Calculations on CoNiGeSi [Pmn21] with DFT (r2SCAN) (remark: doubtful: it includes the strain energy of another functional's geometry) yield an enthalpy of formation of -0.32 eV atom⁻¹. With DFT-PBE, we obtain for Lu3TaO7 [Cmmm] an enthalpy of formation of -3.40 eV atom⁻¹. Calculations on ZrNbW2N4 [Pmm2] with DFT-PBEsol yield an enthalpy of formation of -0.97 eV atom⁻¹. With MACE-MPA-0 (machine-learned potential), we obtain for Rb2InGaSe4 [I-42m] an enthalpy of formation of -0.93 eV atom⁻¹. Calculations on CrFePd2P2 [P-62m] with DFT-PBEsol (remark: doubtful: it includes the strain energy of another functional's geometry) yield an enthalpy of formation of -0.31 eV atom⁻¹. With PBE+D3(BJ), we obtain for W2Mo2Se7Te [Pm] an enthalpy of formation of -0.55 eV atom⁻¹. Calculations on GePb2C2Sn [P3m1] with PW91 (remark: doubtful: it includes the strain energy of another functional's geometry) yield an enthalpy of formation of 1.01 eV atom⁻¹. Calculations on AuI [P63mc] with DFT (LDA) yield an enthalpy of formation of -0.12 eV atom⁻¹. In the lab, AuI (P42/ncm) shows a formation enthalpy of 0 eV/atom (298 K). Calculations on ReMoWO9 [P3m1] with DFT (LDA) yield an enthalpy of formation of -2.29 eV atom⁻¹. With DFT-PBEsol, we obtain for VAsBr [Cmmm] an enthalpy of formation of -0.32 eV atom⁻¹. With rSCAN, we obtain for Ti2Fe4SnC [P4/mmm] (remark: doubtful: it includes the strain energy of another functional's geometry) an enthalpy of formation of 0.45 eV atom⁻¹. Calculations on NiPtS2 [P-3m1] with DFT-PBEsol yield an enthalpy of formation of -0.19 eV atom⁻¹. With SevenNet-0 (machine-learned potential), we obtain for Ag4CTe6O [P-62m] an enthalpy of formation of 0.21 eV atom⁻¹. Calculations on Ge2TiSiN4 [I-4] with PET-OMAD-S (machine-learned potential) yield an enthalpy of formation of -0.39 eV atom⁻¹. With PW91, we obtain for ordered Sn0.5Si0.5C [P3m1] (remark: doubtful: it includes the strain energy of another functional's geometry) an enthalpy of formation of 0.47 eV atom⁻¹. Calculations on Ti5ZrN6 [P-3m1] with DFT-PBE (remark: doubtful) yield an enthalpy of formation of -1.71 eV atom⁻¹. With DFT-PBEsol, we obtain for Na9Pb4 [Cmcm] an enthalpy of formation of -0.16 eV atom⁻¹. Experiment gives Na9Pb4 (P63/mmc) a formation enthalpy of -272 kJ/mol (298 K). Calculations on ordered Sn0.25Si0.75O2 [C2/m] with DFT-PBE yield an enthalpy of formation of -2.28 eV atom⁻¹. With DFT (LDA), we obtain for GaAlB2N4 [P3m1] (remark: doubtful: it includes the strain energy of another functional's geometry) an enthalpy of formation of -0.51 eV atom⁻¹. With PET-MAD-S 1.6 (machine-learned potential), we obtain for ZnCd5Se5Te [Cm] an enthalpy of formation of -0.74 eV atom⁻¹. Calculations on Al4TeSe2S [P3m1] with PET-MAD-S 1.6+D3(BJ) (machine-learned potential) yield an enthalpy of formation of -0.74 eV atom⁻¹. Calculations on a 2D sheet of ordered Cd0.5Zn0.5Cl2 with DFT-PBEsol yield an enthalpy of formation of -1.14 eV atom⁻¹. With PBE+U, we obtain for Li3Cr3NiO8 [R-3m] an enthalpy of formation of -2.10 eV atom⁻¹. With DFT (r2SCAN), we obtain for Cu2InAlO4 [P-3m1] an enthalpy of formation of -1.70 eV atom⁻¹.